DFT results

According to HISS, MoN2Ta (space group No. 25) (ordered Pmm2 structure with 50% unlike-atom pairs) (remark: doubtful: it includes the strain energy of another functional's geometry) has an energy relative to the Pmm2 order with 17% unlike pairs of -26.39 meV/atom.